Calculated properties

amorphous-phase InGaZnO<sub>4</sub>, In atom (bonded to 5 O; 3.98 Å from the defect) at interstitial H (charge -1; as a hydroxyl; nearest metals Zn at 2.4 Å, Ga at 2.4 Å, Zn at 2.5 Å, In at 2.7 Å and In at 2.8 Å); r2SCAN meta-GGA (remark: such values missed their lab check, which had only other elements; a learned potential made the glass; metals trap two of the electrons, and in HSE06 such forms are almost never as stable as charge +1); QCC C_Q for In-115 235 MHz; quadrupole asymmetry parameter η 0.66
an O vacancy in amorphous In-Ga-Zn oxide (In:Ga:Zn = 3:1:1), mean over sites; HSE06 (relaxed in HSE06) (remark: a learned potential made the glass; not checked against measurements); minimum single-hop barrier for vacancy migration, q = +2 0.57 eV
acetylacetonate species AlH<sub>2</sub>(acac) adsorbed on the (110) face of molybdenum, acac: acetylacetonate; rev-vdW-DF2 (remark: some starts fell apart, so it may be short-lived); ΔZPE of adsorption -0.08 eV; total net Bader charge summed over the adsorbate atoms -1.53 e; adsorption-induced work function shift Δφ for a surface area of 1.12 nm² per adsorbate -0.50 eV; highest unscaled harmonic adsorbate frequency ω<sub>max</sub> 3039 cm⁻¹
alpha-Al2O3 (R-3c), interstitial Fe; HSE06 hybrid DFT; shortest Fe–O bond length, q = +4 1.84 angstrom; shortest Fe–O bond length, q = +3 1.88 angstrom; shortest Fe–O bond length, q = +2 1.94 angstrom; shortest Fe–O bond length, q = +1 2.05 angstrom; shortest Fe–O bond length, q = 0 2.11 angstrom; shortest Fe–O bond length, q = -2 2.11 angstrom
bare Ru(0001), (cyclopentadienyl)tris(dimethylamido)hafnium adsorbed on a full inhibitor layer of acetylacetone (enol) (bound by Hacac → C5H7O2* + ½ H2; 2.5 per nm²), 1.57 nm² cell; transition-state theory on rev-vdW-DF2//r2SCAN+rVV10 (remark: not checked against measurements; with estimated vibrations); Arrhenius activation energy E<sub>a</sub>,des for desorption of the intact molecule, T = 250 °C 0.75 eV; lg(k<sub>des</sub>/s⁻¹), molecular desorption, T = 150 °C 10.1; lg(k<sub>des</sub>/s⁻¹), molecular desorption, T = 250 °C 11.8; lg(k<sub>des</sub>/s⁻¹), molecular desorption, T = 350 °C 13.0
CsCl-type HfRu, structure optimized with r2SCAN; r2SCAN + Boltzmann transport with a constant mean free path (remark: this method missed its lab check); 1/(e·abs(mean R<sub>H</sub>)) at 295 K 1.48 ×10²² cm⁻³; 295 K Hall mobility per nm of MFP 1.82 cm² V⁻¹ s⁻¹
gas-phase reaction CuCp(PMe3) → CuCp + PMe3; a collision-limit estimate on PBE0-D3(BJ) (remark: not checked against measurements); log₁₀ of the upper-bound high-pressure-limit rate coefficient in s⁻¹ at 200 °C -5.8; log₁₀ of the upper-bound high-pressure-limit rate coefficient in s⁻¹ at 300 °C -1.5; log₁₀ of the upper-bound high-pressure-limit rate coefficient in s⁻¹ at 400 °C 1.5
gaseous NbI3, 10 Pa in 100 Pa of N2; unimolecular rate theory on ωB97M-V//PBE0-D3(BJ) (remark: this method missed its lab check on main-group rates); log10 of the upper limit to the total single-step unimolecular decomposition rate in s⁻¹ at 100 °C -23.6; log10 of the upper limit to the total single-step unimolecular decomposition rate in s⁻¹ at 200 °C -16.1; log10 of the upper limit to the total single-step unimolecular decomposition rate in s⁻¹ at 300 °C -11.3; log10 of the upper limit to the total single-step unimolecular decomposition rate in s⁻¹ at 400 °C -8.0; temperature at which the upper bound on the total single-step unimolecular decomposition rate constant reaches 0.01 s⁻¹ 725 °C
amorphous SiO<sub>2</sub> with 4.1 Si-CH<sub>3</sub> groups/nm², surface C atom (bonded to 2 H and Si, and to C of the adsorbate; 1.5 Å below the adsorbate-free surface's top heavy atom) beside reacted CF2 (turned into CHF2 (with H from the slab, on C)), surface coverage 0.69 nm⁻²; r2SCAN+rVV10 (remark: one small patch, and a learned potential made the glass; other products may be lower); d_C-H 1.09 angstrom; d_C-Si 1.86 angstrom; length of the C–C bond to the adsorbate 1.50 angstrom
an isolated pair of neutral B and Ge atoms, lowest electronic state found, relative to the separate atoms; scalar-relativistic MP2 (remark: not checked against measurements); potential energy of interaction with the atoms 0.35 Å apart 927.4 eV; potential energy of interaction with the atoms 0.4 Å apart 672.3 eV; potential energy of interaction with the atoms 0.45 Å apart 487.6 eV; potential energy of interaction with the atoms 0.5 Å apart 354.7 eV; potential energy of interaction with the atoms 0.6 Å apart 194.8 eV; potential energy of interaction with the atoms 0.7 Å apart 114.0 eV
KNi<sub>2</sub>In<sub>9</sub> (No. 191), structure optimized with r2SCAN; r2SCAN + Boltzmann transport with a constant mean free path (remark: this method missed its lab check; the bands' parts of the mean Hall coefficient nearly cancel, so unequal scattering could change even its sign); 1/(e·abs(mean R<sub>H</sub>)) at 295 K 9.72 ×10²² cm⁻³; 295 K Hall mobility per nm of MFP 0.279 cm² V⁻¹ s⁻¹
gaseous GaMe(OH), name: hydroxo(methyl)gallium; binary-encounter-Bethe (BEB) theory on Hartree-Fock orbitals with an ωB97M-V threshold (remark: not checked against measurements); Maxwellian-averaged ionization rate coefficient at an electron temperature of 2 eV 3.5e-16 m³/s; Maxwellian-averaged ionization rate coefficient at an electron temperature of 3 eV 2.1e-15 m³/s; Maxwellian-averaged ionization rate coefficient at an electron temperature of 5 eV 1.1e-14 m³/s; Maxwellian-averaged ionization rate coefficient at an electron temperature of 10 eV 5.5e-14 m³/s
aqueous equilibrium C4H15N3²⁺ ⇌ C4H14N3⁺ + H⁺, ligand, in any protonation state: diethylenetriamine; ωB97M-V/SMD//B3LYP-D4 with no outer waters and a literature proton hydration energy (remark: this method missed its lab check; the method's mean absolute error on like measurements is 3.0 log units); acid dissociation exponent at 25 °C 5.5; ΔG° of reaction at 25 °C 31.7 kJ/mol
V_N in a TiN(001)/m-HfO<sub>2</sub>(010)/TiN(001) stack, at a depth of 4.2 Å into the electrode from interface 1, bonded to 6 Ti, 9.4×10¹³ cm⁻²; GGA-PBEsol (remark: one site in one model; only its sign was checked against measurements); ΔΦ<sub>B</sub>,n (> 0 when the effective work function increases) 0.00 eV
parallel MoS<sub>2</sub> bilayer at 50% of the in-plane displacement from AbA BcB to AbA CaC, -4% in-plane biaxial strain, sites labeled bottom to top, uppercase for anions and lowercase for cations; optB86b-vdW (remark: not checked against measurements; sensitive to the choice of valence shells); stacking energy relative to AbA BcB 12.79 meV per unit cell; interlayer gap Δz between the interfacial atomic planes 3.213 angstrom
NiF adsorbed on Si-terminated NiSi2(111); optB88-vdW//rev-vdW-DF2 (remark: the same calculation in rev-vdW-DF2 missed its lab check); formation energy, ΔE<sub>form</sub>, using solid Ni, HF gas and H<sub>2</sub> gas as references -0.25 eV